Computed values

Sr(HSeO3)2 (P-1, #2), electrons as charge carriers; r2SCAN with spin–orbit coupling (remark: The electrons are so heavy that they may hop rather than move in bands, which the calculation assumes); highest power factor over relaxation time (300 K): 10 ×10¹⁰ W/(m K² s); highest power factor over relaxation time (600 K): 14 ×10¹⁰ W/(m K² s); highest power factor over relaxation time (900 K): 16 ×10¹⁰ W/(m K² s)
Mg6CdZnO8 (P4/mmm), holes; HSE06 with spin–orbit coupling; highest power factor over relaxation time (300 K): 6.9 ×10¹⁰ W/(m K² s); highest power factor over relaxation time (600 K): 13 ×10¹⁰ W/(m K² s); highest power factor over relaxation time (900 K): 20 ×10¹⁰ W/(m K² s)
CuGaI4 (I-4, #82), electrons as charge carriers; r2SCAN with spin–orbit coupling; highest power factor over relaxation time (300 K): 10 ×10¹⁰ W/(m K² s); highest power factor over relaxation time (600 K): 24 ×10¹⁰ W/(m K² s); highest power factor over relaxation time (900 K): 30 ×10¹⁰ W/(m K² s)
K2B2S7 (C2/c, #15), electrons as charge carriers; r2SCAN with spin–orbit coupling; highest power factor over relaxation time (300 K): 20 ×10¹⁰ W/(m K² s); highest power factor over relaxation time (600 K): 32 ×10¹⁰ W/(m K² s); highest power factor over relaxation time (900 K): 37 ×10¹⁰ W/(m K² s)
AgInP2Se6 (P-31c, #163), p-type carriers; HSE06 with spin–orbit coupling; highest power factor over relaxation time (300 K): 15 ×10¹⁰ W/(m K² s); highest power factor over relaxation time (600 K): 25 ×10¹⁰ W/(m K² s); highest power factor over relaxation time (900 K): 29 ×10¹⁰ W/(m K² s)
MgSeO4 (Cmcm, #63), p-type carriers; r2SCAN with spin–orbit coupling; highest power factor over relaxation time (300 K): 16 ×10¹⁰ W/(m K² s); highest power factor over relaxation time (600 K): 37 ×10¹⁰ W/(m K² s); highest power factor over relaxation time (900 K): 47 ×10¹⁰ W/(m K² s)
CaMo2O7 (P2_1, #4), p-type carriers; r2SCAN with spin–orbit coupling (remark: The holes are so heavy that they may hop rather than move in bands, which the calculation assumes); highest power factor over relaxation time (300 K): 1.3 ×10¹⁰ W/(m K² s); highest power factor over relaxation time (600 K): 1.4 ×10¹⁰ W/(m K² s); highest power factor over relaxation time (900 K): 1.6 ×10¹⁰ W/(m K² s)
BaGe2P2 (P4_2mc, #105), electrons as charge carriers; HSE06 with spin–orbit coupling; highest power factor over relaxation time (300 K): 13 ×10¹⁰ W/(m K² s); highest power factor over relaxation time (600 K): 30 ×10¹⁰ W/(m K² s); highest power factor over relaxation time (900 K): 42 ×10¹⁰ W/(m K² s)
Hf2TiPt4Sb4 (I-42m, #121), p-type carriers; r2SCAN with spin–orbit coupling (remark: The undoped crystal's own electrons and holes change the coefficient by 10 μV/K or more up to 10¹⁸ per cm³ at 900 K, and the second set's often at heavier doping and lower temperature too. Those values hang on the gap, and on giving electrons and holes the same relaxation time. HSE06 gives these bands a gap of 1.19 eV); highest power factor over relaxation time (300 K): 14 ×10¹⁰ W/(m K² s); highest power factor over relaxation time (600 K): 33 ×10¹⁰ W/(m K² s); highest power factor over relaxation time (900 K): 47 ×10¹⁰ W/(m K² s)
La2TiO5 (Pnma, #62), electrons as charge carriers; HSE06 with spin–orbit coupling; highest power factor over relaxation time (300 K): 9.4 ×10¹⁰ W/(m K² s); highest power factor over relaxation time (600 K): 16 ×10¹⁰ W/(m K² s); highest power factor over relaxation time (900 K): 22 ×10¹⁰ W/(m K² s)
Cd(C4H3N2Cl)2(SCN)2 (P-1, #2), electrons as charge carriers; r2SCAN with spin–orbit coupling; highest power factor over relaxation time (300 K): 6.0 ×10¹⁰ W/(m K² s); highest power factor over relaxation time (600 K): 10 ×10¹⁰ W/(m K² s); highest power factor over relaxation time (900 K): 12 ×10¹⁰ W/(m K² s)
ZrSe2S (P2_1/m, #11), electrons as charge carriers; r2SCAN with spin–orbit coupling (remark: The undoped crystal's own electrons and holes change the coefficient by 10 μV/K or more up to 10¹⁹ per cm³ at 900 K, and the second set's often at heavier doping and lower temperature too. Those values hang on the gap, and on giving electrons and holes the same relaxation time. r2SCAN usually makes a gap too narrow. HSE06 gives these bands a gap of 1.25 eV); highest power factor over relaxation time (with a coefficient of at least 100 microvolt per K, 600 K): 71 ×10¹⁰ W/(m K² s)
Be2PN3 (Cmc2_1, #36), p-type carriers; HSE06 with spin–orbit coupling; highest power factor over relaxation time (300 K): 10 ×10¹⁰ W/(m K² s); highest power factor over relaxation time (600 K): 37 ×10¹⁰ W/(m K² s); highest power factor over relaxation time (900 K): 62 ×10¹⁰ W/(m K² s)
YScW2N6 (C2/c, #15), p-type carriers; r2SCAN with spin–orbit coupling; highest power factor over relaxation time (300 K): 8.0 ×10¹⁰ W/(m K² s); highest power factor over relaxation time (600 K): 20 ×10¹⁰ W/(m K² s); highest power factor over relaxation time (900 K): 28 ×10¹⁰ W/(m K² s)
HfZrO4 (P21), holes; HSE06 with spin–orbit coupling; highest power factor over relaxation time (300 K): 14 ×10¹⁰ W/(m K² s); highest power factor over relaxation time (600 K): 34 ×10¹⁰ W/(m K² s); highest power factor over relaxation time (900 K): 46 ×10¹⁰ W/(m K² s)
GaSnO(BO3) (Pnma, #62), p-type carriers; HSE06 with spin–orbit coupling; highest power factor over relaxation time (300 K): 6.5 ×10¹⁰ W/(m K² s); highest power factor over relaxation time (600 K): 17 ×10¹⁰ W/(m K² s); highest power factor over relaxation time (900 K): 27 ×10¹⁰ W/(m K² s)